Q: What does MACE-MPA-0 (machine-learned potential) give for a sheet of HfSeTe (+1.5% biaxial strain in its plane) (remark: without LO-TO splitting)?
A: The highest-frequency Γ mode without LO–TO splitting is 190 1/cm.